Computed values

DFT (LDA) gives Sc substituting for W (site 1 of 2) in monoclinic WO3 in P21/c (1 in 8) (remark: doubtful: it includes the strain energy of another functional's geometry) a substitution energy of 3.52 eV.
DFT-PBEsol predicts that a tellurium atom occupying a boron lattice site (TeB) in Ni2B in I4/mcm, #140 (1/8 substitution) has a substitution energy of 3.99 eV.
DFT-r2SCAN predicts that a palladium atom occupying a copper lattice site (PdCu) in NbRh2Cu in P4/mmm, #123 (1/8 substitution) has a substitution energy of -0.36 eV.
DFT-r2SCAN gives a platinum atom occupying a copper lattice site (PtCu) in PdCuAl2 in P4/mmm, #123 (1/8 substitution) (remark: doubtful) a substitution energy of -1.69 eV.
r2SCAN+SOC predicts that a bismuth atom occupying a mercury lattice site (BiHg) in HgZnSe2 in I-42d, #122 (1/10 substitution) has a substitution energy of 1.49 eV.
DFT-PBEsol predicts that a palladium atom occupying a nickel lattice site (PdNi) in Ti2NiAu in P4mm, #99 (1/8 substitution) has a substitution energy of -0.41 eV.
DFT-r2SCAN predicts that Mg substituting for Cu in Cu2SnTe3 in Cm (1 in 10) has a substitution energy of -1.06 eV.
DFT-PBEsol predicts that a copper atom occupying a chromium lattice site (CuCr) in WCrMn4 in F-43m, #216 (1/4 substitution) has a substitution energy of 0.56 eV.